Computed values

According to detailed balance with unit sticking on optB88-vdW//rev-vdW-DF2, SiI₃CH₂CHCH₂ adsorbed on Si-terminated IrSi(011) (axes b < a < c) (remark: the same calculation in rev-vdW-DF2 missed its lab check on binding energies) has a log10 of the desorption rate constant in s⁻¹ (200 °C) of 4.9, a log10 of the desorption rate constant in s⁻¹ (300 °C) of 7.5 and a log10 of the desorption rate constant in s⁻¹ (400 °C) of 9.3.

According to detailed balance with unit sticking on optB88-vdW//rev-vdW-DF2, Hacac/Ir(211) (Hacac: acetylacetone (enol)) (remark: the same calculation in rev-vdW-DF2 missed its lab check on binding energies) has a log10 of the desorption rate constant in s⁻¹ (200 °C) of -4.5, a log10 of the desorption rate constant in s⁻¹ (300 °C) of -0.5 and a log10 of the desorption rate constant in s⁻¹ (400 °C) of 2.4.

According to detailed balance with unit sticking on optB88-vdW//rev-vdW-DF2, cyclo[CH(SiCl3)CHCHCHCH] adsorbed on Si-terminated C49-TiSi2(021) (axes a < c < b) (remark: the same calculation in rev-vdW-DF2 missed its lab check on binding energies) has a log10 of the desorption rate constant in s⁻¹ (200 °C) of 6.5, a log10 of the desorption rate constant in s⁻¹ (300 °C) of 8.6 and a log10 of the desorption rate constant in s⁻¹ (400 °C) of 10.1.

At the detailed balance with unit sticking on RPBE//rev-vdW-DF2 level, atomic chlorine adsorbed on Si-terminated Mo₅Si₃(110) (remark: the same calculation in rev-vdW-DF2 missed its lab check on binding energies) shows a log10 of the desorption rate constant in s⁻¹ (200 °C) of -20.7, a log10 of the desorption rate constant in s⁻¹ (300 °C) of -14.6 and a log10 of the desorption rate constant in s⁻¹ (400 °C) of -10.3.

At the detailed balance with unit sticking on rev-vdW-DF2 level, adsorbed NH₃ on the silicon-terminated (210) surface of HfSi (indexed with b < c < a) (remark: this method missed its lab check on binding energies) shows a log10 of the desorption rate constant in s⁻¹ (200 °C) of 2.2, a log10 of the desorption rate constant in s⁻¹ (300 °C) of 4.4 and a log10 of the desorption rate constant in s⁻¹ (400 °C) of 6.0.

At the detailed balance with unit sticking on RPBE//rev-vdW-DF2 level, Ru(CH2CHCHCH2)(PhEt) adsorbed on Ru(10-15) (PhEt: ethylbenzene) (remark: the same calculation in rev-vdW-DF2 missed its lab check on binding energies) shows a log10 of the desorption rate constant in s⁻¹ (200 °C) of -1.9, a log10 of the desorption rate constant in s⁻¹ (300 °C) of 1.4 and a log10 of the desorption rate constant in s⁻¹ (400 °C) of 3.7.

According to detailed balance with unit sticking on optB88-vdW//rev-vdW-DF2, cyclo[CH2CH2CH2CH2CH2CH2] adsorbed on Mo(110) (remark: the same calculation in rev-vdW-DF2 missed its lab check on binding energies) has a log10 of the desorption rate constant in s⁻¹ (200 °C) of 7.6, a log10 of the desorption rate constant in s⁻¹ (300 °C) of 8.9 and a log10 of the desorption rate constant in s⁻¹ (400 °C) of 9.7.

At the detailed balance with unit sticking on rev-vdW-DF2 level, I2 adsorbed on Si-terminated CoSi2(111) (remark: this method missed its lab check on binding energies; some starts fell apart, so it may be short-lived) shows a log10 of the desorption rate constant in s⁻¹ (200 °C) of 4.1, a log10 of the desorption rate constant in s⁻¹ (300 °C) of 6.0 and a log10 of the desorption rate constant in s⁻¹ (400 °C) of 7.4.

At the detailed balance with unit sticking on rev-vdW-DF2 level, adsorbed TaI₅ on Al-terminated Al₃Ta(110) (remark: this method missed its lab check on binding energies; some starts fell apart, so it may be short-lived) shows a log10 of the desorption rate constant in s⁻¹ (200 °C) of -10.0, a log10 of the desorption rate constant in s⁻¹ (300 °C) of -5.3 and a log10 of the desorption rate constant in s⁻¹ (400 °C) of -1.9.

At the detailed balance with unit sticking on r2SCAN+rVV10//rev-vdW-DF2 level, the Si-terminated MoSi₂(10-11) slab (hexagonal bulk structure) with SiF₂ adsorbed (remark: the same calculation in rev-vdW-DF2 missed its lab check on binding energies) shows a log10 of the desorption rate constant in s⁻¹ (200 °C) of -9.5, a log10 of the desorption rate constant in s⁻¹ (300 °C) of -5.0 and a log10 of the desorption rate constant in s⁻¹ (400 °C) of -1.8.

At the detailed balance with unit sticking on optB88-vdW//rev-vdW-DF2 level, the CH₂CHI/Cu(111) adsorption system (remark: the same calculation in rev-vdW-DF2 missed its lab check on binding energies) shows a log10 of the desorption rate constant in s⁻¹ (200 °C) of 9.8, a log10 of the desorption rate constant in s⁻¹ (300 °C) of 10.8 and a log10 of the desorption rate constant in s⁻¹ (400 °C) of 11.5.

According to detailed balance with unit sticking on r2SCAN+rVV10//rev-vdW-DF2, the CH₃NH₂/Rh(111) adsorption system (remark: the same calculation in rev-vdW-DF2 missed its lab check on binding energies; the slab's lower magnetic state isn't used) has a log10 of the desorption rate constant in s⁻¹ (200 °C) of 1.5, a log10 of the desorption rate constant in s⁻¹ (300 °C) of 4.1 and a log10 of the desorption rate constant in s⁻¹ (400 °C) of 5.9.

At the detailed balance with unit sticking on RPBE//rev-vdW-DF2 level, Al(C₂H₅)₂I on the mixed aluminum/scandium-terminated Al₃Sc (111) surface (remark: the same calculation in rev-vdW-DF2 missed its lab check on binding energies; an adsorbate has partly split; some starts fell apart, so it may be short-lived) shows a log10 of the desorption rate constant in s⁻¹ (200 °C) of 11.3, a log10 of the desorption rate constant in s⁻¹ (300 °C) of 12.4 and a log10 of the desorption rate constant in s⁻¹ (400 °C) of 13.2.

At the detailed balance with unit sticking on RPBE//rev-vdW-DF2 level, CO on the mixed cobalt/silicon-terminated CoSi (100) surface (remark: the same calculation in rev-vdW-DF2 missed its lab check on binding energies) shows a log10 of the desorption rate constant in s⁻¹ (200 °C) of -1.7, a log10 of the desorption rate constant in s⁻¹ (300 °C) of 1.3 and a log10 of the desorption rate constant in s⁻¹ (400 °C) of 3.4.

According to detailed balance with unit sticking on rev-vdW-DF2, adsorbed SiClF₃ on Si-terminated Mo₃Si(110) (remark: this method missed its lab check on binding energies) has a log10 of the desorption rate constant in s⁻¹ (200 °C) of 13.3, a log10 of the desorption rate constant in s⁻¹ (300 °C) of 13.6 and a log10 of the desorption rate constant in s⁻¹ (400 °C) of 13.8.

According to detailed balance with unit sticking on r2SCAN+rVV10//rev-vdW-DF2, adsorbed SiCl₃N(CH₃)₂ on Si-terminated NbSi₂(10-12) (remark: the same calculation in rev-vdW-DF2 missed its lab check on binding energies) has a log10 of the desorption rate constant in s⁻¹ (200 °C) of 10.7, a log10 of the desorption rate constant in s⁻¹ (300 °C) of 11.9 and a log10 of the desorption rate constant in s⁻¹ (400 °C) of 12.6.

According to detailed balance with unit sticking on RPBE//rev-vdW-DF2, AlH₃ on the mixed aluminum/iridium-terminated IrAl (110) surface (remark: the same calculation in rev-vdW-DF2 missed its lab check on binding energies; a bond is so stretched that an adsorbate may be little more than its pieces) has a log10 of the desorption rate constant in s⁻¹ (200 °C) of -17.8, a log10 of the desorption rate constant in s⁻¹ (300 °C) of -12.0 and a log10 of the desorption rate constant in s⁻¹ (400 °C) of -7.9.

At the detailed balance with unit sticking on RPBE//rev-vdW-DF2 level, SiF2 adsorbed on Si-terminated TaSi2(10-12) (remark: the same calculation in rev-vdW-DF2 missed its lab check on binding energies) shows a log10 of the desorption rate constant in s⁻¹ (200 °C) of 3.4, a log10 of the desorption rate constant in s⁻¹ (300 °C) of 5.6 and a log10 of the desorption rate constant in s⁻¹ (400 °C) of 7.2.

According to detailed balance with unit sticking on r2SCAN+rVV10//rev-vdW-DF2, SiO on the mixed nickel/silicon-terminated NiSi (111) surface (remark: the same calculation in rev-vdW-DF2 missed its lab check on binding energies) has a log10 of the desorption rate constant in s⁻¹ (200 °C) of -23.0, a log10 of the desorption rate constant in s⁻¹ (300 °C) of -16.0 and a log10 of the desorption rate constant in s⁻¹ (400 °C) of -11.1.

At the detailed balance with unit sticking on rev-vdW-DF2 level, SiCl₂ adsorbed on Si-terminated PtSi(011) (axes b < a < c) (remark: this method missed its lab check on binding energies) shows a log10 of the desorption rate constant in s⁻¹ (200 °C) of -4.5, a log10 of the desorption rate constant in s⁻¹ (300 °C) of -0.8 and a log10 of the desorption rate constant in s⁻¹ (400 °C) of 1.8.

According to detailed balance with unit sticking on r2SCAN+rVV10//rev-vdW-DF2, Ti(N(CH3)2)2Cl2 adsorbed on N/Ti-terminated TiN(100) (remark: the same calculation in rev-vdW-DF2 missed its lab check on binding energies) has a log10 of the desorption rate constant in s⁻¹ (200 °C) of -18.6, a log10 of the desorption rate constant in s⁻¹ (300 °C) of -11.5 and a log10 of the desorption rate constant in s⁻¹ (400 °C) of -6.5.

According to detailed balance with unit sticking on r2SCAN+rVV10//rev-vdW-DF2, CH₃CHNCH₃* on ScSi(010) (Sc/Si termination, cell with c < a < b) (remark: the same calculation in rev-vdW-DF2 missed its lab check on binding energies; the program warned about an electronic state) has a log10 of the desorption rate constant in s⁻¹ (200 °C) of -0.2, a log10 of the desorption rate constant in s⁻¹ (300 °C) of 2.9 and a log10 of the desorption rate constant in s⁻¹ (400 °C) of 5.0.

According to detailed balance with unit sticking on optB88-vdW//rev-vdW-DF2, RhI₃ adsorbed at the Si-terminated (011) face of MnP-structured RhSi, with axes b < a < c (remark: the same calculation in rev-vdW-DF2 missed its lab check on binding energies) has a log10 of the desorption rate constant in s⁻¹ (200 °C) of -34.7, a log10 of the desorption rate constant in s⁻¹ (300 °C) of -25.5 and a log10 of the desorption rate constant in s⁻¹ (400 °C) of -19.1.

According to detailed balance with unit sticking on rev-vdW-DF2, CH₃NCH₂ on the mixed aluminum/rhodium-terminated RhAl (110) surface (remark: this method missed its lab check on binding energies) has a log10 of the desorption rate constant in s⁻¹ (200 °C) of 4.5, a log10 of the desorption rate constant in s⁻¹ (300 °C) of 6.8 and a log10 of the desorption rate constant in s⁻¹ (400 °C) of 8.4.

At the detailed balance with unit sticking on r2SCAN+rVV10//rev-vdW-DF2 level, CO on the mixed aluminum/cobalt-terminated CoAl (110) surface (remark: the same calculation in rev-vdW-DF2 missed its lab check on binding energies; the slab's lower magnetic state isn't used) shows a log10 of the desorption rate constant in s⁻¹ (200 °C) of -10.3, a log10 of the desorption rate constant in s⁻¹ (300 °C) of -5.8 and a log10 of the desorption rate constant in s⁻¹ (400 °C) of -2.6.

According to detailed balance with unit sticking on rev-vdW-DF2, C₂H₂ on N-terminated ε-TaN(10-11) (remark: this method missed its lab check on binding energies) has a log10 of the desorption rate constant in s⁻¹ (200 °C) of -21.1, a log10 of the desorption rate constant in s⁻¹ (300 °C) of -14.5 and a log10 of the desorption rate constant in s⁻¹ (400 °C) of -9.8.

At the detailed balance with unit sticking on r2SCAN+rVV10//rev-vdW-DF2 level, AlF on the mixed aluminum/nickel-terminated NiAl (110) surface (remark: the same calculation in rev-vdW-DF2 missed its lab check on binding energies) shows a log10 of the desorption rate constant in s⁻¹ (200 °C) of -12.5, a log10 of the desorption rate constant in s⁻¹ (300 °C) of -7.6 and a log10 of the desorption rate constant in s⁻¹ (400 °C) of -4.2.

At the detailed balance with unit sticking on rev-vdW-DF2 level, the cyclic fragment cyclo[CH(CH₂CH₃)CH₂CH₂CH₂CH₂] on Ru/Si-terminated RuSi(110) with CsCl-type structure (remark: this method missed its lab check on binding energies) shows a log10 of the desorption rate constant in s⁻¹ (200 °C) of 9.3, a log10 of the desorption rate constant in s⁻¹ (300 °C) of 10.7 and a log10 of the desorption rate constant in s⁻¹ (400 °C) of 11.7.

At the detailed balance with unit sticking on optB88-vdW//rev-vdW-DF2 level, the SiCl(CH₃)₃/W(110) adsorption system (remark: the same calculation in rev-vdW-DF2 missed its lab check on binding energies) shows a log10 of the desorption rate constant in s⁻¹ (200 °C) of 8.5, a log10 of the desorption rate constant in s⁻¹ (300 °C) of 9.8 and a log10 of the desorption rate constant in s⁻¹ (400 °C) of 10.6.

At the detailed balance with unit sticking on optB88-vdW//rev-vdW-DF2 level, HCl on the mixed silicon/titanium-terminated Ti₅Si₃ (0001) surface (remark: the same calculation in rev-vdW-DF2 missed its lab check on binding energies; the program warned about an electronic state) shows a log10 of the desorption rate constant in s⁻¹ (200 °C) of 9.6, a log10 of the desorption rate constant in s⁻¹ (300 °C) of 10.4 and a log10 of the desorption rate constant in s⁻¹ (400 °C) of 10.9.

According to detailed balance with unit sticking on rev-vdW-DF2, atomic Br adsorbed on Hf/N-terminated HfN(100) (remark: this method missed its lab check on binding energies; the program warned about an electronic state) has a log10 of the desorption rate constant in s⁻¹ (200 °C) of -31.1, a log10 of the desorption rate constant in s⁻¹ (300 °C) of -23.3 and a log10 of the desorption rate constant in s⁻¹ (400 °C) of -17.8.

According to detailed balance with unit sticking on optB88-vdW//rev-vdW-DF2, cyclo[CH(CH2CH3)CH2CH2CH2CH2] adsorbed on Ni-terminated δ-Ni2Si(100) (axes b < a < c) (remark: the same calculation in rev-vdW-DF2 missed its lab check on binding energies) has a log10 of the desorption rate constant in s⁻¹ (200 °C) of 6.6, a log10 of the desorption rate constant in s⁻¹ (300 °C) of 8.4 and a log10 of the desorption rate constant in s⁻¹ (400 °C) of 9.6.